Calculated properties

LDA run on ZrSnS2Se2 (space group Pm) (remark: doubtful: it includes the strain energy of another functional's geometry) finished: enthalpy of formation = -0.9 eV per atom
MACE-MPA-0 (machine-learned potential) run on ordered Hg₀.₅Zn₀.₅S₀.₅Se₀.₅ (space group R3m) finished: enthalpy of formation = -0.5 eV per atom
SevenNet-0 (machine-learned potential) run on HfSn₃O₈ (space group P4̄m2) finished: enthalpy of formation = -2.0 eV per atom
PBEsol run on Fe₅Co₂Pt₂Pd (space group P4/mmm) finished: enthalpy of formation = -0.1 eV per atom